Cs2RuCl6 (space group Fm-3m) by PBEsol -> ω_max(Γ) of the simulation cell 326.8 cm⁻¹, largest local magnetic moment (spin contribution) 1.308 μ_B
Mg2K2SbP (space group P4mm), superlattice, 1/1 stacking by r2SCAN -> ω_max(Γ) of the simulation cell 307.5 cm⁻¹